Simulation summary

Compound & Space group & System & Method & Remark & Result \\
\hline
AgCrTe$_{2}$(11-20) surface & R-3m & 7.9 Å film & DFT (r2SCAN) & - & max. atomic spin moment m$_{s}$ 3.499 μ_B \\
Cd$_{5}$S$_{8}$Zn$_{3}$ & P3m1 & gallium dopant on a cadmium site (site 2 of 5), 1 in 15 & optB88-vdW & doubtful: it includes the strain energy of another functional's geometry & substitution energy E$_{sub}$ 0.79 eV \\
Ag$_{5}$Cu$_{3}$ & R3m & - & PET-OMat-S (machine-learned potential) & without LO-TO splitting & highest-frequency Γ mode without LO–TO splitting 223 cm^-1 \\
C$_{2}$UW(010) surface & Pnma & 8.0 Å film & DFT (PBEsol) & - & work function φ 3.50 eV \\